Relaxed structures from a DFT study of N on O's site next to Si on Hf's site in HfZrO4 (Pc); polar orthorhombic phase, Hf and Zr in alternate (001) planes, on the O site with 2 Hf and 1 Zr at a mean 2.11 Å

They can include metastable forms, forms that only their symmetry keeps from distorting, and reference structures, such as a clean host or a free molecule. Many lattices were held, and may come from another functional. Learned potentials proposed many of the starting structures, and made any amorphous part.

A supercell with the defect (23 Hf, 1 N, 95 O, 1 Si and 24 Zr atoms, net moment 1 μB), relaxed in HSE06:
144
Lattice="-5.2731 -10.1022 5.0861 -5.25 5.0511 -10.1482 5.2808 -5.0511 -10.1641" pbc="T T T"
Zr -0.087 -1.197 -17.77
O -1.525 -5.035 -16.66
O -1.361 0.051 -16.465
O -0.62 -2.378 -15.615
Hf -2.423 -6.205 -15.281
Hf -2.421 -1.235 -15.173
Si 0.277 -3.558 -14.736
O -0.993 -4.653 -14.158
O -3.746 -5.19 -13.977
O -3.824 -0.181 -13.998
O -1.194 0.221 -13.952
O -4.506 -7.903 -13.43
O -1.884 -7.124 -13.436
O -4.547 -2.854 -13.441
O 0.66 -2.855 -13.257
O -1.963 -2.086 -13.299
Zr -0.107 -6.163 -12.77
Zr -2.736 -8.866 -12.691
Zr -5.388 -6.235 -12.672
Zr 2.555 -3.868 -12.656
Zr -2.781 -3.82 -12.682
Zr -2.796 1.189 -12.7
Zr -0.169 -1.083 -12.624
O 1.264 -5.241 -11.451
O -1.376 -4.845 -11.496
O -4.006 -10.329 -11.384
O -1.405 -9.901 -11.407
O -4.027 -5.222 -11.412
O 3.88 -4.87 -11.389
O -4.039 -0.18 -11.448
O -1.41 0.213 -11.39
O -3.339 -7.906 -10.882
O -5.98 -7.29 -10.888
O -0.7 -7.226 -10.925
O -3.343 -2.859 -10.86
O 1.948 -2.858 -10.852
O -5.987 -2.209 -10.913
O -3.352 2.21 -10.892
O -0.693 -2.165 -10.824
Hf 0.182 -8.902 -10.166
Hf -2.418 -6.209 -10.182
Hf 0.221 -3.86 -10.167
Hf -5.076 1.159 -10.173
Hf -2.439 -11.252 -10.117
Hf -5.063 -8.938 -10.133
Hf 2.842 -6.249 -10.136
Hf -5.078 -3.863 -10.126
Hf -2.437 -1.179 -10.14
O -3.836 -0.152 -8.957
O -3.836 -10.279 -8.854
O -1.202 -9.923 -8.894
O -3.808 -5.238 -8.897
O 1.469 -5.222 -8.911
O -6.444 -4.897 -8.886
O -1.172 -4.875 -8.941
O 4.116 -4.881 -8.873
O -6.46 0.185 -8.945
O -1.188 0.162 -8.873
O 0.705 -7.914 -8.375
O -1.921 -7.232 -8.384
O -7.182 -2.229 -8.415
O -1.95 -12.27 -8.325
O -4.56 -7.926 -8.348
O -7.195 -7.228 -8.334
O 3.374 -7.223 -8.297
O -4.555 -2.883 -8.336
O 0.733 -2.88 -8.343
O -1.918 -2.184 -8.347
O -4.552 2.17 -8.33
Zr -0.15 -11.286 -7.612
Zr -2.778 -8.893 -7.587
Zr 2.483 -8.945 -7.636
Zr -5.416 -6.24 -7.6
Zr -0.141 -6.231 -7.633
Zr -8.034 -3.864 -7.602
Zr -2.788 -3.859 -7.61
Zr 2.509 -3.893 -7.599
Zr -5.418 -1.159 -7.579
Zr -0.138 -1.191 -7.608
Zr -2.848 1.104 -7.578
O -3.848 -0.456 -6.485
O 1.232 -5.24 -6.36
O -1.392 -4.878 -6.369
O -4.05 -10.261 -6.292
O 1.165 -10.265 -6.342
O -1.431 -9.924 -6.327
O -4.04 -5.252 -6.341
O -9.308 -5.224 -6.304
O -6.678 -4.882 -6.322
O -1.37 0.228 -6.305
O -0.718 -12.306 -5.799
O -3.359 -7.892 -5.794
O 1.933 -7.915 -5.803
O -0.724 -7.253 -5.828
O -5.984 -7.241 -5.761
O 1.933 -2.878 -5.8
O -8.611 -2.831 -5.803
O -5.971 -2.226 -5.793
O -0.717 -2.186 -5.804
O -3.295 -2.948 -5.729
N -3.59 2.042 -5.59
Hf 0.198 -13.969 -5.069
Hf 0.179 -8.915 -5.079
Hf -2.455 -6.209 -5.085
Hf -5.067 -3.881 -5.074
Hf 0.184 -3.884 -5.106
Hf -2.465 -1.165 -5.102
Hf -2.438 -11.279 -5.048
Hf -5.086 -8.906 -5.024
Hf -7.717 -6.242 -5.042
O -3.857 0.02 -3.907
O -3.807 -10.271 -3.786
O -1.163 -9.938 -3.805
O -9.087 -5.224 -3.771
O -3.843 -5.235 -3.805
O -1.209 -4.858 -3.843
O -6.467 -4.847 -3.789
O -1.191 0.179 -3.789
O -1.907 -12.3 -3.263
O -1.932 -7.236 -3.302
O 0.685 -2.875 -3.29
O -4.551 -2.819 -3.286
O -4.568 -7.922 -3.243
O -7.218 -7.241 -3.226
O -1.963 -2.135 -3.229
Zr -0.17 -6.224 -2.56
Zr -2.78 -8.908 -2.509
Zr -5.454 -6.24 -2.512
Zr -2.798 -3.854 -2.544
Zr -0.152 -1.189 -2.525
O -4.069 -5.219 -1.259
O -1.418 -4.868 -1.296
O -4.033 -10.299 -1.239
O -1.412 -9.935 -1.249
O -3.391 -7.893 -0.733
O -6.06 -7.255 -0.683
O -3.339 -2.868 -0.694
O -0.718 -2.191 -0.702
Hf -2.456 -11.286 0.011
Hf -5.09 -8.934 0.016
Hf -2.455 -6.222 -0.006
O -3.831 -10.281 1.275
O -3.85 -5.248 1.26
O -4.586 -7.928 1.82
